Computed values

Task: estimate the HSE06 result for orthorhombic SmTiO3(001) surface (2 O termination above O, from the bulk band edges) (remark: 4f levels left out).
Answer: ionization potential (IP) 3.64 eV

Task: estimate the HSE06 result for monoclinic Ga2AlAsTe3(001) surface [#8] (half a layer of Ga termination above Te, from the bulk band edges).
Answer: ionization potential (IP) 5.33 eV

Q: What does r2SCAN+U give for the (001) surface of Ag2Ni2TeO6 [C2/m] (ending in half a plane of Ag over 3 O, from the bulk band edges)?
A: The ionization potential (IP) is 3.72 eV.

Task: estimate the HSE06 result for hexagonal Ca2NI(0001) surface [#194] (half a layer of I termination above Ca, from the bulk band edges).
Answer: ionization potential (IP) 6.26 eV

Task: estimate the HSE06 result for the (001) surface of Cs3AlP2 [P21/c] (ending in Cs over Cs, P, Cs, P, Cs, Cs and Al, from the bulk band edges).
Answer: ionization potential (IP) 2.21 eV

Task: estimate the HSE06 result for the (111) surface of La3Si6N11 [P4bm] (ending in La over 2 N, from the bulk band edges).
Answer: ionization potential (IP) 4.11 eV

Q: What does r2SCAN+rVV10 give for triclinic C7H8CuIN2O(01-1) surface [#2] (H (out of OH2) termination above OH (out of OH2) and CH, from the bulk band edges)?
A: The ionization potential (IP) is 4.67 eV.

Task: estimate the r²SCAN result for orthorhombic Cs2Al2As2O7(010) surface [#44] (AlO termination above As, from the bulk band edges).
Answer: ionization potential (IP) 6.35 eV

Task: estimate the r²SCAN result for the (101) surface of tetragonal CaMn2P2 (calcium manganese phosphide) [#139] (P termination above Mn, from the bulk band edges).
Answer: ionization potential (IP) 4.67 eV

Task: estimate the HSE06 result for the (112) surface of Li4PbO4 [Cmcm] (ending in Li over 2 O, from the bulk band edges).
Answer: ionization potential (IP) 6.95 eV

Q: What does r²SCAN give for the (100) surface of orthorhombic AgTeO2(NO3) [#60] (O termination above O and AgTeON, from the bulk band edges)?
A: The ionization potential (IP) is 6.73 eV.

Q: What does r²SCAN give for the (0001) surface of hexagonal NaNbS2 (sodium niobium sulfide) [#194] (half a layer of Na termination above S, from the bulk band edges) (remark: The ionisation energy lies outside the usual range, so it may be wrong)?
A: The ionization potential (IP) is 1.77 eV.

Task: estimate the HSE06 result for the (0001) surface of rhombohedral Y3Mg2TiS8 (yttrium magnesium titanium sulfide) [#166] (half a layer of Ti termination above Mg, from the bulk band edges).
Answer: ionization potential (IP) 5.27 eV

Q: What does r²SCAN give for the (10-11) surface of AgInMo2O8 [P-3m1] (ending in half a plane of Ag over O, from the bulk band edges)?
A: The ionization potential (IP) is 7.43 eV.

Task: estimate the HSE06 result for the (110) surface of ZnTa2N4 [Fd-3m] (ending in half a plane of N over half a plane of Ta, half a plane of N and ZnTaN2, from the bulk band edges).
Answer: ionization potential (IP) 5.89 eV

Task: estimate the HSE06 result for the (10-10) surface of hexagonal nickel carbodiimide (NiCN2) [#194] (CN2 termination above 2 Ni, from the bulk band edges).
Answer: ionization potential (IP) 6.60 eV